Simulation summary

crystal & system & method & remark & minimum segregation energy over all sites, relative to a substitutional site in bulk Rh (negative if bound) [eV] \\
\hline
interfacial Ru at coincident Rh(111)/TiN(001) & one solute atom per 1.00 nm², matched at 16:11 surface cells, rotated by 4.3°, TiN strained by 2.4% and -0.8% & DFT (r2SCAN) & not checked against measurements; an idealized interface, with no sites tried inside the TiN & 0.01 \\
Zn segregated at the Σ3 (112)[11̄0] symmetric tilt grain boundary in fcc Rh & one solute atom per 0.71 nm² & DFT (r2SCAN) & this method missed its lab check & -0.11 \\